Simulation summary

r2SCAN run on hexagonal ordered Hf0.5Zr0.5Sb0.5As0.5 (P-6m2) finished: mean atomic volume = 22.0 Å^3/atom